We ran HSE06//r2SCAN+rVV10 on the removal of one surface atom as SiF3(g) on clean adatom/rest-atom reconstructed Si(111)-(2×2) after uptake of 5.9 HF/nm² (1.53 nm² surface cell) (remark: not checked against measurements; a rebuilt layer, which a real surface needn't reach; an upper bound) and found that its removal energy (at the easiest site found, with any ligands taken from the surface) is 3.06 eV.
When the etch step (*O)2SiCl2 + HCl(g) + H2O(g) → (*O)SiCl3 + *OH + H2O(g) (HCl breaking the Si-O back bond, with H2O as the proton's relay; once the site has reacted with 1 HCl) on amorphous SiO2 with 4.1 OH per nm² (at the Si that starts bonded to O at 1.60, O at 1.61, Cl at 2.02 and Cl at 2.04 Å, whose 1.61 Å bond breaks, 1.45 nm² cell) is calculated with r2SCAN+rVV10 (remark: this method missed its lab check on barriers; a proton is already shared or passed in the adsorbed state; one patch of a glass that a learned potential made; one site of one small amorphous model; the surface is metastable, as it has a lower form), the activation barrier (from the adsorbed state) is 0.96 eV and the overall barrier (largest rise from any state to a later one, desorption included) is 1.13 eV.